Calculated properties

Q: What does TASK on r2SCAN+rVV10 geometries give for phosphorus-doped 2H-MoS2 (P63/mmc) at a doping level of 7.7×10²⁰ atoms/cm³ (2.08% S-site substitution) (layered bulk, neutral dopants in a periodic supercell, undoped r2SCAN+rVV10 lattice parameters, without SOC) (remark: not checked against measurements)?
A: The number of free holes per dopant is 1.

Task: estimate the LAK on r2SCAN geometries result for GaAs (F-43m) with Ge on 3.7% of the As sites (8.1×10²⁰ cm⁻³) (periodic array of neutral dopants, at the undoped r2SCAN lattice, no spin-orbit coupling) (remark: not checked against measurements).
Answer: number of free holes per dopant 1

Task: estimate the LAK on r2SCAN geometries result for GaAs (F-43m) with Cd replacing 3.12% of the Ga atoms (6.9×10²⁰ cm⁻³) (non-SOC calculation, ordered array of neutral impurities, host at its undoped r2SCAN lattice constants) (remark: not checked against measurements).
Answer: number of free holes per dopant 1

Q: What does TASK on r2SCAN geometries give for GaAs (F-43m) with Cd replacing 3.7% of the Ga atoms (8.1×10²⁰ cm⁻³) (non-SOC calculation, ordered array of neutral impurities, host at its undoped r2SCAN lattice constants) (remark: not checked against measurements)?
A: The number of free holes per dopant is 1.

Task: estimate the HSE06 on r2SCAN geometries result for heavily gallium-doped germanium (Fd-3m, 3.12% of sites substituted, 1.4×10²¹ cm⁻³) (neutral dopants in a periodic supercell, undoped r2SCAN lattice parameters, without SOC, CBM taken at L) (remark: not checked against measurements).
Answer: number of free holes per dopant 1

Task: estimate the LAK on r2SCAN geometries result for Ga-doped 3C-SiC (F-43m, 4.5×10²⁰ cm⁻³, 0.926% of Si sites substituted) (non-SOC calculation, ordered array of neutral impurities, host at its undoped r2SCAN lattice constants) (remark: not checked against measurements).
Answer: number of free holes per dopant 1

Task: estimate the TASK on r2SCAN geometries result for SiGe (F-43m) with In replacing 3.7% of the Si atoms (8.7×10²⁰ cm⁻³) (ordered alloy, neutral dopants in a periodic supercell, undoped r2SCAN lattice parameters, without SOC) (remark: not checked against measurements).
Answer: number of free holes per dopant 1

Q: What does LAK on r2SCAN geometries give for heavily thallium-doped silicon (Fd-3m, 3.12% of sites substituted, 1.5×10²¹ cm⁻³) (non-SOC calculation, ordered array of neutral impurities, host at its undoped r2SCAN lattice constants) (remark: not checked against measurements)?
A: The number of free holes per dopant is 1.

Q: What does LAK on r2SCAN geometries give for diamond-structure Si (Fd-3m) in which B replaces 0.781% of the atoms (N_B = 3.9×10²⁰ cm⁻³) (non-SOC calculation, ordered array of neutral impurities, host at its undoped r2SCAN lattice constants) (remark: not checked against measurements)?
A: The number of free holes per dopant is 1.

Q: What does HSE06 on r2SCAN geometries give for Mg-doped GaAs (F-43m, 6.25% of Ga sites substituted, 1.4×10²¹ cm⁻³) (non-SOC calculation, ordered array of neutral impurities, host at its undoped r2SCAN lattice constants) (remark: not checked against measurements)?
A: The number of free holes per dopant is 1 and the theoretical band gap of the undoped host is 1.300 eV.

Task: estimate the HSE06 on r2SCAN geometries result for GaAs (F-43m) with Si replacing 3.12% of the As atoms (6.9×10²⁰ cm⁻³) (non-SOC calculation, ordered array of neutral impurities, host at its undoped r2SCAN lattice constants) (remark: not checked against measurements).
Answer: number of free holes per dopant 1 and theoretical band gap of the undoped host 1.304 eV

Q: What does LAK on r2SCAN geometries give for GaAs (F-43m) with Mg replacing 1.56% of the Ga atoms (3.4×10²⁰ cm⁻³) (non-SOC calculation, ordered array of neutral impurities, host at its undoped r2SCAN lattice constants) (remark: not checked against measurements)?
A: The number of free holes per dopant is 1.

Q: What does r2SCAN on r2SCAN+rVV10 geometries give for 2H-MoSe2 (P63/mmc) with Ta on 3.12% of the Mo sites (5.0×10²⁰ cm⁻³) (bulk layered crystal, periodic array of neutral dopants, at the undoped r2SCAN+rVV10 lattice, no spin-orbit coupling) (remark: not checked against measurements)?
A: The number of free holes per dopant is 1.

Task: estimate the DFT-r2SCAN result for GaAs (F-43m) with Si on 1.56% of the As sites (3.4×10²⁰ cm⁻³) (periodic array of neutral dopants, at the undoped r2SCAN lattice, no spin-orbit coupling) (remark: not checked against measurements).
Answer: number of free holes per dopant 1

Q: What does HSE06 on r2SCAN+rVV10 geometries give for 2H-WS2 (P63/mmc) with As on 6.25% of the S sites (2.3×10²¹ cm⁻³) (bulk layered crystal, periodic array of neutral dopants, at the undoped r2SCAN+rVV10 lattice, no spin-orbit coupling) (remark: not checked against measurements)?
A: The number of free holes per dopant is 1 and the theoretical band gap of the undoped host is 1.576 eV.

Q: What does DFT-r2SCAN give for diamond-structure Ge (Fd-3m) in which B replaces 1.56% of the atoms (N_B = 6.8×10²⁰ cm⁻³) (neutral dopants in a periodic supercell, undoped r2SCAN lattice parameters, without SOC, CBM taken at L) (remark: not checked against measurements)?
A: The number of free holes per dopant is 1.

Task: estimate the r2SCAN on r2SCAN+rVV10 geometries result for 2H-MoS2 (P63/mmc) with Ta on 12.5% of the Mo sites (2.3×10²¹ cm⁻³) (bulk layered crystal, periodic array of neutral dopants, at the undoped r2SCAN+rVV10 lattice, no spin-orbit coupling) (remark: not checked against measurements).
Answer: number of free holes per dopant 1

Task: estimate the TASK on r2SCAN geometries result for Ga-doped SiGe (F-43m, 6.25% of Ge sites substituted, 1.5×10²¹ cm⁻³) (ordered alloy, neutral dopants in a periodic supercell, undoped r2SCAN lattice parameters, without SOC) (remark: not checked against measurements).
Answer: number of free holes per dopant 1

Task: estimate the TASK on r2SCAN geometries result for 4H-SiC (space group P6₃mc) in which Al replaces 2.08% of the Si atoms (1.0×10²¹ cm⁻³) (neutral dopants periodically arranged on hexagonal sites (4 C neighbors, symmetry 3m), undoped lattice constants from r2SCAN, SOC omitted) (remark: not checked against measurements; another form is close in energy, and other methods may prefer it).
Answer: number of free holes per dopant 1

Task: estimate the DFT-r2SCAN result for GaN (P63mc) with Be on 6.25% of the Ga sites (2.7×10²¹ cm⁻³) (periodic array of neutral dopants, at the undoped r2SCAN lattice, no spin-orbit coupling) (remark: not checked against measurements).
Answer: number of free holes per dopant 1

Q: What does DFT-r2SCAN give for SiGe (F-43m) with Ga replacing 3.7% of the Si atoms (8.7×10²⁰ cm⁻³) (ordered alloy, neutral dopants in a periodic supercell, undoped r2SCAN lattice parameters, without SOC) (remark: not checked against measurements)?
A: The number of free holes per dopant is 1.

Task: estimate the HSE06 on r2SCAN geometries result for diamond-structure Ge (Fd-3m) in which Al replaces 1.56% of the atoms (N_Al = 6.8×10²⁰ cm⁻³) (neutral dopants in a periodic supercell, undoped r2SCAN lattice parameters, without SOC, CBM taken at L) (remark: not checked against measurements).
Answer: number of free holes per dopant 1

Q: What does TASK on r2SCAN+rVV10 geometries give for arsenic-doped 2H-MoSe2 (P63/mmc) at a doping level of 5.0×10²⁰ atoms/cm³ (1.56% Se-site substitution) (layered bulk, neutral dopants in a periodic supercell, undoped r2SCAN+rVV10 lattice parameters, without SOC) (remark: not checked against measurements)?
A: The number of free holes per dopant is 1.

Task: estimate the HSE06 on r2SCAN geometries result for SiGe (F-43m) with B on 3.7% of the Ge sites (8.7×10²⁰ cm⁻³) (ordered alloy, periodic array of neutral dopants, at the undoped r2SCAN lattice, no spin-orbit coupling) (remark: not checked against measurements).
Answer: number of free holes per dopant 1 and theoretical band gap of the undoped host 1.100 eV

Task: estimate the DFT-r2SCAN result for SiGe (F-43m) with Ga replacing 0.926% of the Ge atoms (2.2×10²⁰ cm⁻³) (ordered alloy, neutral dopants in a periodic supercell, undoped r2SCAN lattice parameters, without SOC) (remark: not checked against measurements).
Answer: number of free holes per dopant 1

Q: What does TASK on r2SCAN geometries give for SiGe (F-43m) with Al on 0.926% of the Si sites (2.2×10²⁰ cm⁻³) (ordered alloy, periodic array of neutral dopants, at the undoped r2SCAN lattice, no spin-orbit coupling) (remark: not checked against measurements)?
A: The number of free holes per dopant is 1.

Task: estimate the DFT-r2SCAN result for diamond-structure Si (Fd-3m) in which B replaces 1.56% of the atoms (N_B = 7.7×10²⁰ cm⁻³) (non-SOC calculation, ordered array of neutral impurities, host at its undoped r2SCAN lattice constants) (remark: not checked against measurements).
Answer: number of free holes per dopant 1

Q: What does HSE06 on r2SCAN geometries give for F-43m 3C-SiC with Ga impurities filling 3.7% of the Si sites (N_Ga = 1.8×10²¹ cm⁻³) (non-SOC calculation, ordered array of neutral impurities, host at its undoped r2SCAN lattice constants) (remark: not checked against measurements)?
A: The number of free holes per dopant is 1 and the theoretical band gap of the undoped host is 2.224 eV.

Q: What does TASK on r2SCAN geometries give for In-doped SiGe (F-43m, 6.25% of Si sites substituted, 1.5×10²¹ cm⁻³) (ordered alloy, neutral dopants in a periodic supercell, undoped r2SCAN lattice parameters, without SOC) (remark: not checked against measurements)?
A: The number of free holes per dopant is 1.

Task: estimate the HSE06 on r2SCAN+rVV10 geometries result for tantalum-doped 2H-WSe2 (P63/mmc) at a doping level of 6.7×10²⁰ atoms/cm³ (4.17% W-site substitution) (layered bulk, neutral dopants in a periodic supercell, undoped r2SCAN+rVV10 lattice parameters, without SOC) (remark: not checked against measurements).
Answer: number of free holes per dopant 1 and theoretical band gap of the undoped host 1.497 eV

Task: estimate the HSE06 on r2SCAN geometries result for InAs (F-43m) with Ge replacing 3.7% of the As atoms (6.6×10²⁰ cm⁻³) (ordered neutral dopants, r2SCAN+rVV10 lattice parameters of the pristine host, spin-orbit coupling neglected) (remark: not checked against measurements).
Answer: number of free holes per dopant 1 and theoretical band gap of the undoped host 0.399 eV

Q: What does TASK on r2SCAN geometries give for GaN in the P63mc structure containing 9.2×10²⁰ cadmium impurities per cubic centimeter on 2.08% of the gallium lattice positions (non-SOC calculation, ordered array of neutral impurities, host at its undoped r2SCAN lattice constants) (remark: not checked against measurements)?
A: The number of free holes per dopant is 1.